* c-BN, S_N-Vac_B complex, charge +1, spin 1/2, about Cs symmetry, nucleus: B with 3 N at 1.53 to 1.55 Å and 1 S at 1.88 Å, 3.1 Å from the atom with the most spin, mean of 2 alike: hybrid DFT (HSE06) (remark: may be spin-contaminated; in a test radical the isotropic part was over 25% off the all-electron value) principal ¹¹B hyperfine coupling constant of smallest magnitude 7.22 MHz, principal ¹¹B hyperfine coupling constant with the second-largest absolute value 9.17 MHz, ¹¹B principal hyperfine component A_zz (largest in magnitude) 21.6 MHz, core polarisation term of the ¹¹B isotropic HFCC -4.95 MHz
* GaN, B_Ga-Fe_Ga complex, charge 0, spin 5/2, about C1 symmetry, nucleus: B with 4 N at 1.65 to 1.68 Å, part of the defect, 3.12 Å from the atom with the most spin: hybrid DFT (HSE06) (remark: in a test radical the isotropic part was over 25% off the all-electron value) principal ¹¹B hyperfine coupling constant of smallest magnitude 0.04 MHz, principal ¹¹B hyperfine coupling constant with the second-largest absolute value 0.30 MHz, ¹¹B principal hyperfine component A_zz (largest in magnitude) 2.67 MHz, core polarisation term of the ¹¹B isotropic HFCC -0.07 MHz